Calculated properties

Task: estimate the rev-vdW-DF2 result for the reaction Ru(C6H6)(chd)(g) + 6 N2H4(g) → Ru(s) + 12 HCN(g) + 13 H2(g) (chd: 1,3-cyclohexadiene) (remark: this method missed its lab check, putting depositions too far uphill).
Answer: reaction energy from total electronic energies 13.39 eV, free energy change of the reaction at 200 °C, 1 bar of each gas -2.51 eV, free energy change of the reaction at 300 °C, 1 bar of each gas -5.07 eV and free energy change of the reaction at 400 °C, 1 bar of each gas -7.66 eV

Q: What does RPBE//rev-vdW-DF2 give for the reaction MoO2Cl2(g) + 3 SiH4(g) → Mo(s) + SiCl2(g) + 2 SiH3OH(g) + 2 H2(g) (remark: this method missed its lab check, putting depositions too far uphill)?
A: The reaction energy from total electronic energies is -0.34 eV, the free energy change of the reaction at 200 °C, 1 bar of each gas is -0.96 eV, the free energy change of the reaction at 300 °C, 1 bar of each gas is -1.11 eV and the free energy change of the reaction at 400 °C, 1 bar of each gas is -1.27 eV.